Computed values

Calculations on a surface Ru atom (bonded to O and 9 Ru, and to C of the adsorbate; 1.1 Å below the adsorbate-free surface's top heavy atom) beside the adsorbed product of the step Pt(MeCp)Me3 → C9H15Pt* + H* (Pt(MeCp)Me3 dissociates at a C-H bond of the ring's methyl) on Ru(0001), with a quarter layer of O in hcp hollows (2×2) (coverage 0.99 per nm²) with r²SCAN+rVV10 (remark: the product may have lower forms) yield a bond length d(Ru-O) of 2.02 Å, a length of the shortest ruthenium–ruthenium bond of 2.56 Å, a longest Ru–Ru bond length of 2.86 Å and an interatomic distance of the Ru-C bond (substrate to adsorbate) of 2.57 Å.